{"compound": "CdCo2F6", "space_group": "P-31m, No. 162", "method": "r2SCAN+U", "computed band gap [eV]": 3.1}
{"compound": "Bi4H2OSr8", "space_group": "I4/mmm, No. 139", "method": "r2SCAN+rVV10", "computed band gap [eV]": 1.3}
{"compound": "CuPt2Si4", "space_group": "R-3m, No. 166", "method": "r²SCAN", "computed band gap [eV]": 0.0}
{"compound": "CaUP2", "space_group": "R-3m", "method": "HSE06", "computed band gap [eV]": 0.2}
{"compound": "CuGa", "space_group": "Pnma, No. 62", "method": "r²SCAN", "computed band gap [eV]": 0.0}
{"compound": "Al4Cr2Mn3O12", "space_group": "C2/m, No. 12", "method": "HSE06", "computed band gap [eV]": 4.5}
{"compound": "NbNiPd6", "space_group": "Fmmm", "method": "r²SCAN", "computed band gap [eV]": 0.0}
{"compound": "BiIrO8Sc2", "space_group": "Cmmm, No. 65", "method": "HSE06", "computed band gap [eV]": 2.1}